- silicon (Si) [Fd-3m, no. 227], Fe_i at the 30° Shockley partial, Burgers vector 1/6⟨112⟩, line along ⟨110⟩, glide plane (111), core structure: glide set, with its core atoms paired along the line, one defect per 15.4 Å of line: DFT-r2SCAN (remark: this method missed its lab check; for the charge and state that HSE06 prefers) binding energy to the dislocation in charge state +1 (positive = attractive) 0.14 eV, binding energy to the dislocation in charge state 0 (positive = attractive) 0.27 eV